Simulation summary

Formula & Case & Theory & Remark & Result \\
\hline
gas-phase ligand-exchange reaction PtH(CH3)(CO)2 + SiH4 → PtH2(CO)2 + SiH3CH3 & - & ωB97M-V//ωB97X-D3(BJ) & not checked against measurements; DFT didn't confirm the whole path & H(TS) − ΣH(isolated starting reactants) at 298 K for step 1 of 2 on the singlet path 66.0 kJ/mol \\
the gas-phase ligand exchange Pt(acac)2 + SiH(CH3)3 → PtH(acac) + Si(CH3)3(OC(CH3)(CHC(CH3)(O))) & acac: acetylacetonate & PBE0-D3(BJ)//ωB97X-D3(BJ) & not checked against measurements & H(TS) − ΣH(isolated starting reactants) at 298 K for step 2 of 2 on the singlet path 50.0 kJ/mol \\
gas-phase ligand-exchange reaction WOF4 + Al(C2H5)3 → WO(C2H5)F3 + Al(C2H5)2F & - & r2SCAN-D4//ωB97X-D3(BJ) & not checked against measurements & H(TS) − ΣH(isolated starting reactants) at 298 K for step 2 of 2 on the singlet path -60.1 kJ/mol \\
vapor-phase exchange reaction of Si(CH3)3(N(CH3)2) with SiCl(CH3)3 producing SiCl(CH3)2(N(CH3)2) and Si(CH3)4 & - & PBE0-D3(BJ)//ωB97X-D3(BJ) & not checked against measurements & H(TS) − ΣH(isolated starting reactants) at 298 K for step 1 of 2 on the singlet path 206.6 kJ/mol \\